formula  symmetry  theory  average volume per atom [Å³ per atom]
FeNi₃Ge₄  #6  r2SCAN meta-GGA  13.4